DFT-PBEsol predicts that the aluminum gallium oxide AlGaO$_3$ (#8) (SL with (m, n) = (1, 1)) has an average bond length from Al to its 4 closest atoms of 1.769 Å and an average bond length from Ga to its 4 closest atoms of 1.851 Å.